DFT results

Task: estimate the PBEsol ΔSCF on r2SCAN+rVV10 geometries result for a surface Ta atom (bonded to H and 10 Ta; level with the adsorbate-free surface's top heavy atom; one of 3 alike) beside reacted AsH3 (split into As (on Ta) and 3 × H (on Ta)) on pristine Ta(110) (at a coverage of 0.81/nm²) (remark: its lab check passed, but had no case like this; other products may be lower).
Answer: Ta 4f7/2 core-level binding energy relative to EF (calibrated against one experimental peak) 21.84 eV and Ta 4f7/2 core-level shift with respect to the substrate line 0.28 eV

Q: What does r2SCAN ΔSCF on r2SCAN+rVV10 geometries give for a surface Ta atom (bonded to 3 N, and to Mo and Cl of the adsorbate; level with the adsorbate-free surface's top heavy atom) beside reacted MoO2Cl2 (split into ClMo (on Ta), 2 × O (on Ta) and Cl (on Ta)) on bare θ-TaN(0001), ending in Ta (at a coverage of 1.12/nm²) (remark: its lab check passed, but had no case like this; the surface is metastable, as it has a lower form; its calibration, in a metal, may not carry over; other products may be lower)?
A: The Ta 4f7/2 core-level binding energy relative to EF (calibrated against one experimental peak) is 22.50 eV.